Simulation summary

Crystal & System & Theory & Remark & Dissociation energy at 0 K [eV] \\
\hline
gas-phase dissociation TaCl4(OiPr)⁺ → TaCl4 + OiPr⁺ (rearranged) & - & ωB97M-V//ωB97X-D3(BJ) & not checked against measurements & 0.04 \\
Cl⁻ formation from gas-phase LaFCl2⁻ by neutral loss of LaFCl & - & ωB97M-V//ωB97X-D3(BJ) & not checked against measurements & 2.92 \\
ZnH⁺ → Zn⁺ + H in the gas phase & - & ωB97M-V//ωB97X-D3(BJ) & not checked against measurements & 2.51 \\
AlHFCl⁺ → AlHF⁺ + Cl (gas phase) & - & ωB97M-V//ωB97X-D3(BJ) & not checked against measurements & 1.32 \\
gas-phase dissociation CuCl(PMe3)⁺ → CuCl⁺ + PMe3 & - & ωB97M-V//ωB97X-D3(BJ) & not checked against measurements; the double hybrid and the other functionals disagree & 3.72 \\
gas-phase reaction PN⁻ → P⁻ + N & parent molecule: phosphorus mononitride & ωB97M-V//ωB97X-D3(BJ) & not checked against measurements & 5.63 \\
F⁻ formation from gas-phase CrOF4⁻ by neutral loss of CrOF3 & - & ωB97M-V//ωB97X-D3(BJ) & not checked against measurements; the double hybrid and the other functionals disagree & 3.78 \\
loss of neutral OH from NiCl(OH)⁻ to form NiCl⁻ in the gas phase & - & ωB97M-V//ωB97X-D3(BJ) & not checked against measurements; a ground state's spin is unsure & 4.55 \\
gas-phase dissociation MoCpMe⁺ → MoMe⁺ + Cp & - & ωB97M-V//ωB97X-D3(BJ) & not checked against measurements & 4.33 \\
gas-phase dissociation BMeCl⁻ → BMe + Cl⁻ & - & ωB97M-V//ωB97X-D3(BJ) & not checked against measurements & 1.09 \\
gas-phase dissociation SiF3(acac)⁻ → SiF3 + acac⁻ & acac: acetylacetonato & ωB97M-V//ωB97X-D3(BJ) & not checked against measurements & 3.29 \\
SnCl2(CO)⁻(g, loosely bound complex) → SnCl(CO)⁻(g) + Cl(g) & - & ωB97M-V//ωB97X-D3(BJ) & not checked against measurements & 4.12 \\
gas-phase dissociation Al(iBu)Cl2⁺ → Al(iBu)Cl + Cl⁺ & - & ωB97M-V//ωB97X-D3(BJ) & not checked against measurements & 8.90 \\
loss of neutral OH from RhO(OH)2⁻ to form RhO(OH)⁻ in the gas phase & - & ωB97M-V//ωB97X-D3(BJ) & not checked against measurements; unsure, as CCSD(T) disagrees; a ground state's spin is unsure & 2.72 \\
the gas-phase dissociation HfCpMe⁻ → HfMe⁻ + Cp & - & ωB97M-V//ωB97X-D3(BJ) & not checked against measurements & 4.73 \\
gas-phase dissociation SiH(NMe2)⁺ → Si(NMe2)⁺ + H & - & ωB97M-V//ωB97X-D3(BJ) & not checked against measurements & 1.40 \\
breakup of the free negative ion SiFCl2I⁻ into SiFClI⁻ and Cl fragments & - & ωB97M-V//ωB97X-D3(BJ) & not checked against measurements & 2.72 \\
gas-phase dissociation TiMeCl3⁺ → TiCl3 + CH3⁺ & - & ωB97M-V//ωB97X-D3(BJ) & not checked against measurements & 1.88 \\
the gas-phase dissociation GaF(OH)2⁺ → Ga(OH)2 + F⁺ & - & ωB97M-V//ωB97X-D3(BJ) & not checked against measurements & 11.39 \\
the gas-phase dissociation CrS2⁺ (rearranged) → CrS⁺ + S & - & ωB97M-V//ωB97X-D3(BJ) & not checked against measurements; unsure, as CCSD(T) disagrees; spin-contaminated & 4.34 \\
Cl⁻ formation from gas-phase GeFCl⁻ by neutral loss of GeF & - & ωB97M-V//ωB97X-D3(BJ) & not checked against measurements & 1.73 \\
the gas-phase dissociation GaH2(SiMe3)⁻ → GaH(SiMe3) + H⁻ & - & ωB97M-V//ωB97X-D3(BJ) & not checked against measurements & 3.05 \\
breakup of the free negative ion SiF3(OSiH3)⁻ into SiF2(OSiH3)⁻ and F fragments & - & ωB97M-V//ωB97X-D3(BJ) & not checked against measurements; the ion is at best metastable & 4.13 \\
gas-phase dissociation Mo(NtBu)2Br⁻ → Mo(NtBu)2⁻ + Br & - & ωB97M-V//ωB97X-D3(BJ) & not checked against measurements & 4.46 \\